Task: estimate the r2SCAN result for the Mg-Sc-Rh-Ag compound MgSc₇Rh₂Ag₆ (I4mm).
Answer: DOS near EF (about ±0.4 eV) 0.718 states/eV per atom and mixing enthalpy with respect to P4/mmm Sc₄RhAg₃ and P4/mmm Mg₄RhAg₃ 5.166 meV atom⁻¹

Q: What does r2SCAN give for Fe-site Co in Fe-Rh-Ni compound FeRhNi₆ (P4/mmm) (1/4 substitution)?
A: The DOS near EF (about ±0.4 eV) is 1.007 states/eV per atom, the DOS spin polarization near EF is -68.95 %, the total spin magnetic moment of the cell is 33.26 μ_B and the max. atomic spin moment ms is 3.150 μ_B.

Q: What does PBEsol give for a neutral vacant Zn site in zinc chromium telluride (ZnCr₂Te₄) (Fd3̄m) (28-atom simulation cell)?
A: The DOS near EF (about ±0.4 eV) is 0.306 states/eV per atom, the DOS spin polarization near EF is 50.95 %, the total spin magnetic moment of the cell is 22.51 μ_B and the max. atomic spin moment ms is 3.000 μ_B.

Q: What does PBEsol give for Cu-site Au in Ir-Cu compound Ir₇Cu (Fm3̄m) (1/4 substitution)?
A: The DOS near EF (about ±0.4 eV) is 1.178 states/eV per atom.